We ran SCAN on Ca1 Co1 Ge2 Ru1 in I-4m2, No. 119 and found that its D(E) averaged from about 0.2 eV below to about 0.2 eV above EF is 0.565 states/eV per atom.
When Al3 Ga1 Pt4 in P4/mmm, No. 123 is calculated with PBEsol, the D(E) averaged from about 0.2 eV below to about 0.2 eV above EF is 0.346 states/eV per atom.
When Hf1 Mo1 Rh1 Zr1 in P4mm, No. 99 (3 GPa) is calculated with LDA, the D(E) averaged from about 0.2 eV below to about 0.2 eV above EF is 0.812 states/eV per atom and the mean carrier speed at the Fermi energy is 3.422 10⁵ m/s.
We ran PBEsol on Ti5MoSi2 in P-4m2 and found that its D(E) averaged from about 0.2 eV below to about 0.2 eV above EF is 1.370 states/eV per atom, its VRH shear modulus G is 61.83 GPa, its polycrystalline Young's modulus (Hill) is 164.1 GPa, its C11 is 250.1 GPa, its C12 is 123.8 GPa and its C13 is 94.83 GPa.
When Se1 Te1 Ti1 in C2/m, No. 12 is calculated with N12, the D(E) averaged from about 0.2 eV below to about 0.2 eV above EF is 0.378 states/eV per atom.
We ran PBEsol on Ca1 Pt3 Sr1 Zn1 in R3m, No. 160 ([1-100] axis strained by +1.5%, remaining dimensions unchanged) and found that its D(E) averaged from about 0.2 eV below to about 0.2 eV above EF is 0.291 states/eV per atom, its E(ε) − E(0) is 2.720 meV per atom and its axial stress under uniaxial loading (tensile positive) is 3.004 GPa.
We ran r2SCAN on Cd2 Hf1 Zn3 in P4/mmm, No. 123 (in the Mg2HfZn3 lattice) and found that its D(E) averaged from about 0.2 eV below to about 0.2 eV above EF is 0.280 states/eV per atom.
When Ag2 Al1 Zn2 in I4/mmm, No. 139 is calculated with LDA+SOC, the D(E) averaged from about 0.2 eV below to about 0.2 eV above EF is 0.288 states/eV per atom.
We ran MGGAC on C4 Si3 W1 in Amm2, No. 38 ((001) plane strained biaxially by -4.5%) and found that its D(E) averaged from about 0.2 eV below to about 0.2 eV above EF is 0.167 states/eV per atom.
We ran r2SCAN on YHfP2 in R-3m and found that its D(E) averaged from about 0.2 eV below to about 0.2 eV above EF is 0.337 states/eV per atom, its mean carrier speed at the Fermi energy is 7.128 10⁵ m/s, its direction-averaged ωp is 5.261 eV, its ωp (basal plane) is 5.318 eV, its ωp ∥ c is 5.144 eV and its ⟨ρλ⟩ (orientational average) is 14.39 10⁻¹⁶ Ω m².
When Cu4 Rh1 Ta1 in F-43m, No. 216 is calculated with r2SCAN, the D(E) averaged from about 0.2 eV below to about 0.2 eV above EF is 0.293 states/eV per atom and the ⟨ρλ⟩ (orientational average) is 37.25 10⁻¹⁶ Ω m².
When LaAg4In2 in I4/mmm is calculated with r2SCAN, the D(E) averaged from about 0.2 eV below to about 0.2 eV above EF is 0.370 states/eV per atom.